Formula	Symmetry	Method	net magnetic moment μ [Bohr magnetons per atom]
LuNiSi3	#65	DFT (r2SCAN)	0.00
AgCrTe2	#160	r²SCAN+rVV10	0.00
beryllium titanate (BeTiO3)	#167	DFT (PBE)	0.00
NaCo5CrS7	#156	DFT (r2SCAN)	0.00
defect chalcopyrite zinc aluminum selenide	-	r²SCANh	0.00
Cs4HgSb2	#166	r²SCAN+rVV10	0.00
BaLu2CdO5	#63	DFT (r2SCAN)	0.00
Ba2AuO2Cl	R-3m	r²SCAN+rVV10	0.00
Ca2EuB6	#191	DFT (r2SCAN)	0.78
caesium perchlorate (CsClO4)	#216	DFT (r2SCAN)	0.00
Y4Au5Sb3	#38	DFT (PBE)	0.00
manganous iodide (MnI2)	#72	HSE06+D3	0.00
MnRhIr2Si2	#11	DFT (r2SCAN)	0.00
caesium hexafluoroantimonate (CsSbF6)	#225	DFT (PBE)	0.00
CaPb2F6	#139	DFT (r2SCAN)	0.00
NbW9	#123	DFT (r2SCAN)	0.00